Calculated properties

Ir(111)-(2×2) with 0.25 ML of O in fcc sites, surface Ir atom (bonded to H and 9 Ir; 1.2 Å below the adsorbate-free surface's top heavy atom) beside intact adsorbed SiH3(NEt2), at a coverage of 0.98/nm²
functional: PBEsol ΔSCF on r2SCAN+rVV10 geometries
remark: its lab check passed, but had no case like this; at best metastable, as a reacted form is lower
Ir 4f7/2 binding energy (referenced to the Fermi level, calibrated to one measured line): 60.33 eV
ΔE$_B$(Ir 4f7/2) relative to the substrate line: -0.47 eV